Simulation summary

[LDA] rammelsbergite (NiAs2) (space group Pnnm), (100) surface, 9.5 Å film: electron work function = 5.00 eV
[PET-OMat-S (machine-learned potential)] BaRhZn2 (space group R3m): elastic constant C44 = 7.97 GPa, Poisson's ratio (Hill) = 0.345, longitudinal wave velocity of the polycrystalline aggregate = 3.277 km s⁻¹, v_t (polycrystal) = 1.593 km s⁻¹, Debye temperature (elastic) = 183.2 K
[rev-vdW-DF2] WAl5 (space group No. 182), substitutional lanthanum impurity at the tungsten site, on 1 of 8 sublattice sites: mean density of states in a window of roughly ±0.4 eV centred on E_F = 0.302 states/eV per atom
[HSEsol] LaVO3, thin film exposing the (100) face, ca. 8 Å thick, outermost oxygen exchanged for sulfur: ionization potential (IP) = 6.59 eV
[PBEsol] MoCuAl4 (space group No. 123), substitutional vanadium impurity at the molybdenum site, on 1 of 4 sublattice sites: substitutional energy = 0.11 eV
[PBEsol] Nb2V3Mo2 (space group R-3m), (0001) surface, 12.5 Å film: surface energy per unit area = 3.06 J m-2
[HSE06] Sr2AgZn4Ga3 (space group No. 115), neutral antisite silver on the gallium sublattice (5-fold site), relative to the pure elements, supercell of 30 atoms (remark: doubtful: it includes the strain energy of another functional's geometry): defect formation energy = 0.37 eV
[SCAN+rVV10] MgVN2 (space group No. 166), (11-20) facet, 8.7 Å thick: electron work function = 3.46 eV